Q: What does r2SCAN-D4//rev-vdW-DF2 give for solid Y2(OtBu)2(C5H5)4 (molecular crystal, space group P21/c, 2 formula units per primitive cell, hypothetical packing copied from the Er analogue) (remark: the same calculation in rev-vdW-DF2 missed its lab check on differences between like compounds; melting and decomposition are ignored; this method overstates metal-organics' vapor pressures, on average over tenfold; a very soft mode may overstate the entropy and pressure)?
A: The log10 of the vapor pressure in Pa (25 °C) is -8.3, the log10 of the vapor pressure in Pa (200 °C) is 1.4, the log10 of the vapor pressure in Pa (250 °C) is 3.0, the log10 of the vapor pressure in Pa (300 °C) is 4.3 and the sublimation temperature at a vapor pressure of 1 Torr is 495 K.

Q: What does rev-vdW-DF2 give for solid Ti2(C8H14NO2)2(OiPr)6 (C8H14NO2 has SMILES COCCN=C(C)C=C(C)[O-]) (molecular lattice, sp. gr. P$\bar{1}$, primitive-cell Z = 1, hypothetical packing borrowed from the Zr congener) (remark: this method missed its lab check on differences between like compounds; melting and decomposition are ignored; this method overstates metal-organics' vapor pressures, on average over tenfold; a very soft mode may overstate the entropy and pressure; this functional's sublimation energies depend on the pseudopotentials)?
A: The log10 of the vapor pressure in Pa (0 °C) is -2.6, the log10 of the vapor pressure in Pa (25 °C) is -0.4, the log10 of the vapor pressure in Pa (50 °C) is 1.4, the log10 of the vapor pressure in Pa (100 °C) is 4.2 and the sublimation temperature at a vapor pressure of 1 Torr is 335 K.

Q: What does r2SCAN+rVV10//rev-vdW-DF2 give for solid Os(C5H4Br)(C5H5) (C5H4Br has SMILES Brc1ccc[cH-]1) (molecular solid, P21/m, 2 f.u. per primitive cell, assumed isostructural with the ruthenium analogue) (remark: the same calculation in rev-vdW-DF2 missed its lab check on differences between like compounds; melting and decomposition are ignored)?
A: The log10 of the vapor pressure in Pa (25 °C) is -2.0, the log10 of the vapor pressure in Pa (50 °C) is -0.6, the log10 of the vapor pressure in Pa (100 °C) is 1.6, the log10 of the vapor pressure in Pa (150 °C) is 3.2 and the sublimation temperature at a vapor pressure of 1 Torr is 389 K.

Task: estimate the rev-vdW-DF2 result for solid Dy(hfac)3(C4H6N2)2 (C4H6N2 has SMILES Cn1ccnc1) (ordered model of a disordered molecular solid, C2/c symmetry, primitive-cell Z = 2) (remark: this method missed its lab check on differences between like compounds; melting and decomposition are ignored; this method overstates metal-organics' vapor pressures, on average over tenfold; the volume may be wrong, to judge by measurements; a very soft mode may overstate the entropy and pressure; this functional's sublimation energies depend on the pseudopotentials).
Answer: log10 of the vapor pressure in Pa (25 °C) -4.9, log10 of the vapor pressure in Pa (75 °C) -0.9, log10 of the vapor pressure in Pa (125 °C) 2.0, log10 of the vapor pressure in Pa (175 °C) 4.3 and sublimation temperature at a vapor pressure of 1 Torr 400 K

Task: estimate the r2SCAN-D4//rev-vdW-DF2 result for solid HgI2 (layered structure, space group I41/amd, 8 formula units per primitive cell) (remark: the same calculation in rev-vdW-DF2 missed its lab check on differences between like compounds; melting and decomposition are ignored).
Answer: log10 of the vapor pressure in Pa (25 °C) 0.3, log10 of the vapor pressure in Pa (75 °C) 2.1, log10 of the vapor pressure in Pa (125 °C) 3.4, log10 of the vapor pressure in Pa (175 °C) 4.5 and sublimation temperature at a vapor pressure of 1 Torr 350 K

Q: What does r2SCAN+rVV10//rev-vdW-DF2 give for solid Cu(S2CNMe2)2 (molecular crystal in the C2/c structure, primitive cell of 4 formula units) (remark: the same calculation in rev-vdW-DF2 missed its lab check on differences between like compounds; melting and decomposition are ignored; a very soft mode may overstate the entropy and pressure)?
A: The log10 of the vapor pressure in Pa (175 °C) is -0.2.

Task: estimate the r2SCAN+rVV10//rev-vdW-DF2 result for solid Cr(C8H11N)(CO)3 (C8H11N has SMILES CN(C)c1ccccc1) (molecular crystal, space group P-1, 4 formula units per primitive cell) (remark: the same calculation in rev-vdW-DF2 missed its lab check on differences between like compounds; melting and decomposition are ignored).
Answer: log10 of the vapor pressure in Pa (25 °C) -5.4, log10 of the vapor pressure in Pa (100 °C) -1.0, log10 of the vapor pressure in Pa (150 °C) 1.0, log10 of the vapor pressure in Pa (200 °C) 2.6 and sublimation temperature at a vapor pressure of 1 Torr 458 K

Q: What does r2SCAN+rVV10//rev-vdW-DF2 give for solid Cr(C11H10)(CO)3 (C11H10 has SMILES C1=CC2CC1c1ccccc12) (Pna2_1 molecular solid, Z = 4) (remark: the same calculation in rev-vdW-DF2 missed its lab check on differences between like compounds; melting and decomposition are ignored)?
A: The log10 of the vapor pressure in Pa (25 °C) is -4.1, the log10 of the vapor pressure in Pa (75 °C) is -1.2, the log10 of the vapor pressure in Pa (125 °C) is 1.0, the log10 of the vapor pressure in Pa (175 °C) is 2.7 and the sublimation temperature at a vapor pressure of 1 Torr is 430 K.

Task: estimate the rev-vdW-DF2 result for solid Ni(tmeda)(acac)2 (molecular crystal, space group Pc, 2 formula units per primitive cell) (remark: this method missed its lab check on differences between like compounds; melting and decomposition are ignored; this method overstates metal-organics' vapor pressures, on average over tenfold; this functional's sublimation energies depend on the pseudopotentials).
Answer: log10 of the vapor pressure in Pa (25 °C) -1.9, log10 of the vapor pressure in Pa (50 °C) -0.3, log10 of the vapor pressure in Pa (100 °C) 2.2, log10 of the vapor pressure in Pa (150 °C) 4.1 and sublimation temperature at a vapor pressure of 1 Torr 372 K

Q: What does r2SCAN-D4//rev-vdW-DF2 give for solid Pt(cod)(Me)Br (crystal of discrete molecules, P212121, 4 f.u. per primitive cell) (remark: the same calculation in rev-vdW-DF2 missed its lab check on differences between like compounds; melting and decomposition are ignored; this method overstates metal-organics' vapor pressures, on average over tenfold)?
A: The log10 of the vapor pressure in Pa (25 °C) is -2.4, the log10 of the vapor pressure in Pa (125 °C) is 2.0, the log10 of the vapor pressure in Pa (175 °C) is 3.5, the log10 of the vapor pressure in Pa (225 °C) is 4.6 and the sublimation temperature at a vapor pressure of 1 Torr is 401 K.

Task: estimate the rev-vdW-DF2 result for solid Zr(C6H10NO)2(NEt2)2 (C6H10NO has SMILES CN=C(C)C=C(C)[O-]) (molecular crystal, space group C2/c, 2 formula units per primitive cell) (remark: this method missed its lab check on differences between like compounds; melting and decomposition are ignored; this method overstates metal-organics' vapor pressures, on average over tenfold; this functional's sublimation energies depend on the pseudopotentials).
Answer: log10 of the vapor pressure in Pa (25 °C) -4.2, log10 of the vapor pressure in Pa (100 °C) 0.4, log10 of the vapor pressure in Pa (150 °C) 2.6, log10 of the vapor pressure in Pa (200 °C) 4.3 and sublimation temperature at a vapor pressure of 1 Torr 411 K

Q: What does PBE0-D4//rev-vdW-DF2 give for Lu(iPr-guan)3(s) (molecular solid, P$\bar{1}$, 2 f.u. per primitive cell, assumed isostructural with the erbium analogue) (remark: the same calculation in rev-vdW-DF2 missed its lab check on differences between like compounds; melting and decomposition are ignored; this method overstates metal-organics' vapor pressures, on average over tenfold)?
A: The log10 of the vapor pressure in Pa (25 °C) is -1.9, the log10 of the vapor pressure in Pa (150 °C) is 4.0, the log10 of the vapor pressure in Pa (200 °C) is 5.5, the log10 of the vapor pressure in Pa (250 °C) is 6.7 and the sublimation temperature at a vapor pressure of 1 Torr is 373 K.

Task: estimate the PBE0-D4//rev-vdW-DF2 result for bulk solid SbBr$_3$ (crystalline molecular solid, Pnma symmetry, primitive-cell Z = 4) (remark: the same calculation in rev-vdW-DF2 missed its lab check on differences between like compounds; melting and decomposition are ignored; the crystal's vibrations may need more k-points).
Answer: log10 of the vapor pressure in Pa (25 °C) -0.6, log10 of the vapor pressure in Pa (50 °C) 0.5, log10 of the vapor pressure in Pa (100 °C) 2.3, log10 of the vapor pressure in Pa (150 °C) 3.7 and sublimation temperature at a vapor pressure of 1 Torr 367 K

Q: What does r2SCAN+rVV10//rev-vdW-DF2 give for solid C4HF10Sb (SMILES FC(F)(F)[C](F)(F)[SbH][C](F)(F)C(F)(F)F) (ordered model of a disordered molecular solid, P21/c symmetry, primitive-cell Z = 4) (remark: the same calculation in rev-vdW-DF2 missed its lab check on differences between like compounds; melting and decomposition are ignored)?
A: The log10 of the vapor pressure in Pa (-100 °C) is -5.9, the log10 of the vapor pressure in Pa (-50 °C) is -1.0, the log10 of the vapor pressure in Pa (0 °C) is 2.0, the log10 of the vapor pressure in Pa (25 °C) is 3.1 and the sublimation temperature at a vapor pressure of 1 Torr is 276 K.

Task: estimate the r2SCAN-D4//rev-vdW-DF2 result for solid Zn2(C17H32N3)2(Et)2 (C17H32N3 has SMILES CCN(CC)C(=NC1CCCCC1)[N-]C1CCCCC1) (molecular crystal, space group P-1) (remark: the same calculation in rev-vdW-DF2 missed its lab check on differences between like compounds; melting and decomposition are ignored; this method overstates metal-organics' vapor pressures, on average over tenfold; a very soft mode may overstate the entropy and pressure).
Answer: log10 of the vapor pressure in Pa (25 °C) -5.6, log10 of the vapor pressure in Pa (125 °C) 1.1, log10 of the vapor pressure in Pa (175 °C) 3.3, log10 of the vapor pressure in Pa (225 °C) 5.1 and sublimation temperature at a vapor pressure of 1 Torr 420 K

Q: What does r2SCAN-D4//rev-vdW-DF2 give for solid Cr(C5H5)(allyl)(CO)2 (ordered model of a disordered molecular solid, P21/c symmetry, primitive-cell Z = 8) (remark: the same calculation in rev-vdW-DF2 missed its lab check on differences between like compounds; melting and decomposition are ignored; this method overstates metal-organics' vapor pressures, on average over tenfold)?
A: The log10 of the vapor pressure in Pa (25 °C) is 1.2, the log10 of the vapor pressure in Pa (75 °C) is 3.2, the log10 of the vapor pressure in Pa (125 °C) is 4.7 and the sublimation temperature at a vapor pressure of 1 Torr is 320 K.

Task: estimate the r2SCAN-D4//rev-vdW-DF2 result for solid W(C5H4tBu)2H2 (molecular crystal, space group P-1, 2 formula units per primitive cell, hypothetical packing copied from the Mo analogue) (remark: the same calculation in rev-vdW-DF2 missed its lab check on differences between like compounds; melting and decomposition are ignored; this method overstates metal-organics' vapor pressures, on average over tenfold).
Answer: log10 of the vapor pressure in Pa (25 °C) -0.9, log10 of the vapor pressure in Pa (75 °C) 1.6, log10 of the vapor pressure in Pa (125 °C) 3.6, log10 of the vapor pressure in Pa (175 °C) 5.0 and sublimation temperature at a vapor pressure of 1 Torr 359 K

Task: estimate the r2SCAN-D4//rev-vdW-DF2 result for solid Cu(tfac)2 (molecular crystal, space group P-1, 1 formula unit per primitive cell) (remark: the same calculation in rev-vdW-DF2 missed its lab check on differences between like compounds; melting and decomposition are ignored; this method overstates metal-organics' vapor pressures, on average over tenfold; a very soft mode may overstate the entropy and pressure).
Answer: log10 of the vapor pressure in Pa (75 °C) -0.2

Q: What does r2SCAN+rVV10//rev-vdW-DF2 give for solid Al(C7H9N)Cl3 (C7H9N has SMILES Cc1cncc(C)c1) (molecular solid, P$\bar{1}$, 2 f.u. per primitive cell, assumed isostructural with the gallium analogue) (remark: the same calculation in rev-vdW-DF2 missed its lab check on differences between like compounds; melting and decomposition are ignored; a very soft mode may overstate the entropy and pressure)?
A: The log10 of the vapor pressure in Pa (100 °C) is 0.1.

Q: What does r2SCAN-D4//rev-vdW-DF2 give for bulk solid Mo$_2$Cl$_{10}$ (molecular crystal in the P21/c structure, primitive cell of 4 formula units) (remark: the same calculation in rev-vdW-DF2 missed its lab check on differences between like compounds; melting and decomposition are ignored; the crystal's vibrations may need more k-points; the crystal's electronic state is unsure)?
A: The log10 of the vapor pressure in Pa (25 °C) is 1.4, the log10 of the vapor pressure in Pa (75 °C) is 3.3, the log10 of the vapor pressure in Pa (125 °C) is 4.8, the log10 of the vapor pressure in Pa (175 °C) is 5.9 and the sublimation temperature at a vapor pressure of 1 Torr is 315 K.

Task: estimate the rev-vdW-DF2 result for solid Mg2(thd)2(dmamp)2 (molecular crystal, space group P-1, 1 formula unit per primitive cell) (remark: this method missed its lab check on differences between like compounds; melting and decomposition are ignored; this method overstates metal-organics' vapor pressures, on average over tenfold; a very soft mode may overstate the entropy and pressure; this functional's sublimation energies depend on the pseudopotentials).
Answer: log10 of the vapor pressure in Pa (25 °C) -8.6, log10 of the vapor pressure in Pa (150 °C) 0.2, log10 of the vapor pressure in Pa (200 °C) 2.4, log10 of the vapor pressure in Pa (250 °C) 4.1 and sublimation temperature at a vapor pressure of 1 Torr 467 K

Q: What does r2SCAN-D4//rev-vdW-DF2 give for solid Pd(C11H5F6N2)(acac) (C11H5F6N2 has SMILES FC(F)(F)c1cc(C(F)(F)F)c(-c2ccccn2)[n-]1) (molecular crystal, space group P-1, 2 formula units per primitive cell) (remark: the same calculation in rev-vdW-DF2 missed its lab check on differences between like compounds; melting and decomposition are ignored; this method overstates metal-organics' vapor pressures, on average over tenfold)?
A: The log10 of the vapor pressure in Pa (25 °C) is -7.2, the log10 of the vapor pressure in Pa (150 °C) is 0.2, the log10 of the vapor pressure in Pa (200 °C) is 2.0, the log10 of the vapor pressure in Pa (250 °C) is 3.5 and the sublimation temperature at a vapor pressure of 1 Torr is 477 K.

Task: estimate the r2SCAN+rVV10//rev-vdW-DF2 result for solid Ga2(C6H14NO)2(Me)4 (C6H14NO has SMILES CC(C)N([O-])C(C)C) (molecular lattice, sp. gr. P$\bar{1}$, primitive-cell Z = 1, hypothetical packing borrowed from the Al congener) (remark: the same calculation in rev-vdW-DF2 missed its lab check on differences between like compounds; melting and decomposition are ignored).
Answer: log10 of the vapor pressure in Pa (25 °C) -4.7, log10 of the vapor pressure in Pa (100 °C) -0.2, log10 of the vapor pressure in Pa (150 °C) 1.9, log10 of the vapor pressure in Pa (200 °C) 3.6 and sublimation temperature at a vapor pressure of 1 Torr 429 K

Q: What does PBE0-D4//rev-vdW-DF2 give for solid Fe(C5Me5)(C4H4N) (C4H4N has SMILES c1cc[n-]c1) (molecular crystal, space group P21/c, 4 formula units per primitive cell, an ordered model of a disordered crystal) (remark: the same calculation in rev-vdW-DF2 missed its lab check on differences between like compounds; melting and decomposition are ignored; this method overstates metal-organics' vapor pressures, on average over tenfold)?
A: The log10 of the vapor pressure in Pa (25 °C) is 1.6, the log10 of the vapor pressure in Pa (50 °C) is 2.7, the log10 of the vapor pressure in Pa (100 °C) is 4.5, the log10 of the vapor pressure in Pa (150 °C) is 5.8 and the sublimation temperature at a vapor pressure of 1 Torr is 310 K.